Calculated properties

4H-SiC, F substituting for C, 4H polytype, C(h) site, q = +3, no phonon-carrier scattering, defect concentration 1×10²⁰ cm⁻³ by HSE06 (partly with r²SCAN force constants) + T-matrix and Boltzmann transport (remark: the same calculation in r2SCAN missed its lab check on dopants that give free carriers; the defect's scattering is probably a little low; rough, as a distortion around the defect is nearly unstable) -> mean inverse phonon lifetime at 2 THz from defect-induced force-constant changes alone 0.72 ns⁻¹, mean inverse phonon lifetime at 3 THz from defect-induced force-constant changes alone 7.6 ns⁻¹, mean inverse phonon lifetime at 4 THz from defect-induced force-constant changes alone 240 ns⁻¹, mean inverse phonon lifetime at 6 THz from defect-induced force-constant changes alone 100 ns⁻¹, mean inverse phonon lifetime at 8 THz from defect-induced force-constant changes alone 61 ns⁻¹, mean inverse phonon lifetime at 12 THz from defect-induced force-constant changes alone 72 ns⁻¹